## polar orthorhombic (Pca21) ZrO2 with Sc on 12.5% of the cation sites and compensating vacancies on 3.12% of the O sites, (001) film at 0% biaxial strain, one quasi-random Zr28Sc4O62 cell, single domain, axis 1 the long one and 3 along the polarization as counted from fluorite
DFT-PBEsol results
remark: not checked against measurements; functionals disagree widely
piezoelectric constant d33,f of a clamped film (along its normal): -0.99 pm/V

## OH-covered am-Al2O3 in a rearranged geometry, with 3.6 × 10¹⁴ OH/cm² replaced by Cl, reaction OH(surface) + HCl(g) → Cl(surface) + H2O(g), 1.11 nm² supercell
RPBE//r2SCAN+rVV10 results
remark: not checked against measurements; a rebuilt layer, which a real surface needn't reach; one patch of a glass that a learned potential made
mean reaction energy (from zero up to this coverage): -0.16 eV
mean reaction energy (from 1.8 per nm² up to this coverage): -0.29 eV